First-principles data

Al1 As1 P1 Tl1 [Pmm2] | DFT-LDA | G_H 32.53 GPa | Young's modulus (Voigt–Reuss–Hill average) 84.12 GPa | Poisson's ratio ν_H in the Hill approximation 0.293 | longitudinal wave speed c_L in a polycrystal 4.387 km s⁻¹ | polycrystalline transverse sound velocity 2.374 km s⁻¹
Ag2 Ge1 O3 [Cmc2_1] | MACE-MPA-0 (machine-learned potential) | G_H 19.81 GPa | Young's modulus (Voigt–Reuss–Hill average) 53.53 GPa | Poisson's ratio ν_H in the Hill approximation 0.351 | longitudinal wave speed c_L in a polycrystal 3.734 km s⁻¹ | polycrystalline transverse sound velocity 1.789 km s⁻¹ | θ_D^el 242.7 K